| Formula | Space group | measured | Theory | Remark | Formation energy [eV atom⁻¹] |
|---|---|---|---|---|---|
| Ba2BiNbO6 | C2/m | - | DFT-LDA | - | -2.82 |
| trigonal AgAl$_{6}$Cu$_{3}$ | P3m1 | - | LAK | - | -0.04 |
| tetragonal Cd$_{2}$S$_{3}$SeSn$_{2}$ | P4/mmm | - | BEEF-vdW | doubtful: it includes the strain energy of another functional's geometry | -0.47 |
| hexagonal dinickel germanide | P6$_{3}$/mmc | Ni2Ge (Pnma): formation enthalpy -110.1 kJ/mol | vdW-DF-C09 | doubtful: it includes the strain energy of another functional's geometry | -0.29 |